Computed values

Task: estimate the r2SCAN meta-GGA result for Al2 Hf1 O6 Sr1 (R3).
Answer: formation energy -3.35 eV/atom

Q: What does HSE06 hybrid DFT give for Bi2 Br1 Cl1 Mg2 S4 (Cm)?
A: The formation energy is -1.07 eV/atom.

Task: estimate the TPSS result for La6Al2CO (Fm-3m) (remark: doubtful: it includes the strain energy of another functional's geometry).
Answer: formation energy -0.82 eV/atom

Q: What does DFT (PBEsol) give for In1 Sc5 (P-62m)?
A: The formation energy is -0.15 eV/atom.